| crystal | space group | system | theory | result |
|---|---|---|---|---|
| Gd1 O4 Ru1 | C2/c | - | r2SCAN | formation energy -2.2 eV/atom |
| orthorhombic Y2Mo3O12 | Pbcn | Ca on Y's site | r2SCAN, against HSE06's band edges | defect's acceptor level, above the valence-band top 1.36 eV; defect's deepest level, from the nearer band edge 1.36 eV |
| VCo2B4 | Immm | (001) surface, no spin | r2SCAN | surface energy 2.8 J/m2 |
| Na4 O4 Ti1 | P-1 | - | HSE06 | formation energy -2.2 eV/atom |
| MgZr2N | R-3m | - | r2SCAN | elongation of the equilibrium shape 1; flatness of the equilibrium shape 1.15; mean surface energy of the equilibrium shape 1.454 J/m²; formation energy of a 5 nm particle -0.759 eV per atom; sphericity of the equilibrium shape 0.92 |
| antifluorite Ca2Ge | - | - | r2SCAN | shear modulus 27 GPa; Young's modulus 66 GPa |
| Ni4 O8 Sr1 | R-3m | - | r2SCAN+U | lowest optical vibration at Γ 93 cm⁻¹ |
| Ca2Rh3Si | R-3m | (0001) surface | r2SCAN | surface energy 1.4 J/m2 |
| B2 Mo2 Ta1 | P4/mbm | - | r2SCAN | shear modulus 186 GPa; Young's modulus 461 GPa |
| Hf2RuOs | Fm-3m | - | r2SCAN+rVV10 | bulk modulus 228 GPa |
| Ba12 O5 Si3 | Ia-3d | - | r2SCAN+rVV10 | volume 32 Å³/atom |
| Ca3 Pt1 Sb2 | Pnma | hydrogen at an interstitial site | the study of a defect (r2SCAN+rVV10, against HSE06's band edges) | defect's formation energy in mid-gap, under the growth that favours it 0.47 eV |